## hexagonal YNi₂Ga (P6₃/mmc)
GGA-PBEsol results
DOS within ~0.2 eV of EF: 0.580 states/eV per atom
Voigt–Reuss–Hill shear modulus: 47.65 GPa
Hill-averaged Young's modulus: 123.9 GPa
elastic stiffness constant C11: 209.0 GPa
elastic stiffness constant C12: 99.59 GPa
elastic stiffness constant C13: 58.39 GPa

## LaSi5 (Immm)
r²SCAN results
enthalpy of formation: -0.1 eV/atom

## hexagonal Ba₃Y (P6̄m2)
HISS results
remark: without LO-TO splitting
highest optical phonon frequency at Γ: 102 cm⁻¹

## tetragonal ordered Sr₀.₅Ca₀.₅S₃ (P4̄)
r2SCAN+SOC results
calculated lowest direct bandgap: 1.894 eV

## trigonal Rb₆OTe₂ (P3̄m1)
r2SCAN+D3(BJ)-ATM results
mean high-frequency relative permittivity: 3.725
n∞ (orientational average): 1.930

## tetragonal NaBVO₄ (I4̄)
HSE results
remark: without LO-TO splitting
highest optical phonon frequency at Γ: 989 cm⁻¹

## orthorhombic Ti₆Nb₂VZn₃ (Cmmm), biaxially strained by +1.2% in the (001) plane
PET-OMat-S (machine-learned potential) results
remark: without LO-TO splitting
highest optical phonon frequency at Γ: 239 cm⁻¹

## MgGaAlS2Te2 (P1)
WC results
remark: doubtful: it includes the strain energy of another functional's geometry
enthalpy of formation: -0.7 eV/atom

## CaCu4Tl (F-43m)
rSCAN results
remark: doubtful: it includes the strain energy of another functional's geometry
enthalpy of formation: -0.1 eV/atom

## cubic PdAg₃ (Pm3̄m)
rMS-RPBEl results
V/N: 17 Å³ per atom

## tetragonal In₂SeBr₄ (I4/mmm)
rev-vdW-DF2 results
remark: without LO-TO splitting
highest optical phonon frequency at Γ: 164 cm⁻¹

## tetragonal MgAlGaSnAs₄ (I4̄), under 3 GPa pressure
HSE results
lattice constant a: 5.769 Å
unit-cell edge length c: 11.59 Å
ρ_calc: 4.646 g cm⁻³
average nearest-neighbor distance ⟨dNN⟩: 2.474 Å
min. Sn–1NN distance: 2.575 Å
distance from tin to the furthest atom in its first coordination sphere: 2.575 Å